First-principles data

Task: estimate the optB86b-vdW result for KInO2 [R3m].
Answer: mean atomic volume 14.7 Å³/atom

Task: estimate the hybrid DFT (HSE06) result for Cu₄As [I4/m].
Answer: mean atomic volume 12.9 Å³/atom